Computed values

compound  case  method  remark  transition level below conduction band (-1/-2) [eV]  transition level above valence band (-1/-2) [eV]
interstitial O in amorphous InGaZnO4  at a site where it rests at charge 0 as a peroxide ion, with O bonded to Ga at 1.91 Å, In at 2.13 Å, and O bonded to In at 2.19 Å, In at 2.33 Å  HISS  a learned potential made the glass; not checked against measurements, and a related check on crystals missed; a single hole may be bound too weakly; one site in one model; includes a lasting rearrangement of the glass  1.84  1.62